Computed values

tetragonal Ge2SiC (P-4m2), V_Ge×, 32-atom cell, from the pure elements / TPSS (remark: doubtful: it includes the strain energy of another functional's geometry) / defect formation energy: 1.31 eV
tetragonal Na2MnCoAs2 (P-4m2), V_Co×, 24-atom cell, from the pure elements / MACE-MPA-0 (machine-learned potential) / defect formation energy: 0.85 eV
tetragonal TaAsO5 (P4/nmm), V_O× (next to 2 Ta), 28-atom cell, from the pure elements / PBEsol (remark: doubtful: it includes the strain energy of another functional's geometry) / defect formation energy: 6.56 eV
cubic perovskite rubidium magnesium hydride, V_H×, 40-atom cell, from the pure elements / PBEsol / defect formation energy: 1.35 eV
hexagonal Ta5Si3 (P63/mcm), neutral Si-on-Ta antisite (8-fold site), 32-atom cell, Ta-rich / PET-OMat-S (machine-learned potential) / defect formation energy: 2.86 eV
Y2Sc3N5 (C2/m), neutral Y-on-Sc antisite (site 1 of 2), 30-atom cell, from the pure elements / PBEsol / defect formation energy: 0.60 eV
triclinic CaGe2O5 (P-1), V_O× (site 5 of 5), 32-atom cell, from the pure elements / MACE-MPA-0 (machine-learned potential) (remark: doubtful) / defect formation energy: 3.91 eV
CsCl-type cesium iodide, Cs_i×, 32-atom cell, Cs-rich / PET-OMat-S (machine-learned potential) / defect formation energy: 1.36 eV
orthorhombic In2AlN3 (Cmc21), In_i×, 24-atom cell, from the pure elements / r2SCAN (remark: doubtful: it includes the strain energy of another functional's geometry) / defect formation energy: 8.79 eV
trigonal SnGe2SeTe2 (P3m1), V_Ge× (next to 3 Se and 3 Te), 24-atom cell, from the pure elements / r2SCAN (remark: doubtful: it includes the strain energy of another functional's geometry) / defect formation energy: 0.25 eV
trigonal ordered In0.5Al0.5N (P3m1), In_Al×, 36-atom cell, from the pure elements / MACE-MPA-0 (machine-learned potential) / defect formation energy: 2.62 eV
rhombohedral ordered SnS1.75Se0.25 (R3m), V_S× (site 3 of 3), 24-atom cell, from the pure elements / PBE / defect formation energy: 1.38 eV
InGaPSb (R3m), neutral In vacancy, 28-atom cell, from the pure elements / PBE / defect formation energy: 0.74 eV
tetragonal ordered GaSb0.5As0.5 (P-4m2), V_Ga× (next to 4 As), 24-atom cell, from the pure elements / PET-OMat-S (machine-learned potential) / defect formation energy: 2.89 eV
orthorhombic SrCaAsI (Pmm2), V_Ca×, 32-atom cell, from the pure elements / r2SCAN / defect formation energy: 2.71 eV
Cu2InGaO4 (C2/m), neutral Cu vacancy, 32-atom cell, from the pure elements / SevenNet-0 (machine-learned potential) / defect formation energy: 0.83 eV
cubic cobalt antimony sulfide (P213), Sb_S×, 24-atom cell, from the pure elements / PBEsol / defect formation energy: 2.13 eV
monoclinic HfSi7C8 (Pm), V_Si× (site 2 of 7), 32-atom cell, from the pure elements / MACE-MPA-0 (machine-learned potential) (remark: doubtful: the cell, or its vacuum, may be too small for this result) / defect formation energy: 4.85 eV
monoclinic Li2Zn2GaSb (Pm), Sb_Zn× (site 5 of 6), 36-atom cell, from the pure elements / r2SCAN+SOC (remark: doubtful: it includes the strain energy of another functional's geometry) / defect formation energy: 0.60 eV
orthorhombic molybdenum digermanide, V_Mo×, 24-atom cell, Mo-rich / MACE-MPA-0 (machine-learned potential) / defect formation energy: 1.68 eV
AlVC2 (P63mc), neutral H interstitial, 32-atom cell, from the pure elements / PBEsol / defect formation energy: 0.09 eV
monoclinic Sn3Si4 (Cm), V_Si× (site 8 of 8), 42-atom cell, Si-rich / SevenNet-l3i5 (machine-learned potential) / defect formation energy: -0.42 eV
tetragonal copper(II) selenide (P4/nmm), Se_i×, 32-atom cell, Se-rich / PET-OMat-S (machine-learned potential) (remark: doubtful: it includes the strain energy of another functional's geometry) / defect formation energy: 1.37 eV
rhombohedral ordered In0.5Al1.5O3 (R3), Al_In×, 40-atom cell, from the pure elements / PBEsol (remark: doubtful: it includes the strain energy of another functional's geometry) / defect formation energy: -3.21 eV
tetragonal molybdenum diarsenide (I4/mmm), H_i×, 27-atom cell, As-rich / PET-OMat-S (machine-learned potential) (remark: doubtful: it includes the strain energy of another functional's geometry) / defect formation energy: 2.45 eV
orthorhombic ordered Ge0.375Si0.625 (Cmm2), Si_Ge× (next to 1 Ge and 3 Si), 32-atom cell, Ge-rich / PBEsol / defect formation energy: -0.05 eV
hexagonal La2PtZnGe2 (P-6m2), V_La×, 24-atom cell, from the pure elements / PBEsol / defect formation energy: 4.13 eV
orthorhombic VWMoSi6 (Fmm2), C_i×, 27-atom cell, from the pure elements / PET-OMat-S (machine-learned potential) / defect formation energy: 3.19 eV
cubic silver oxide, V_Ag×, 24-atom cell, O-rich / r2SCAN+D4 / defect formation energy: 0.84 eV
trigonal ordered AlSe0.75S0.25 (P3m1), Se_S×, 32-atom cell, from the pure elements / PBE+D3(BJ) / defect formation energy: 0.47 eV
TiZrPTe2, neutral Te vacancy (next to 3 Ti) in a sheet, 35-atom cell, from the pure elements / PET-MAD-S 1.6 (machine-learned potential) / defect formation energy: 1.80 eV
SrPbGe2O6 (P4/mmm), neutral O interstitial, 30-atom cell, from the pure elements / SevenNet-l3i5 (machine-learned potential) / defect formation energy: 0.92 eV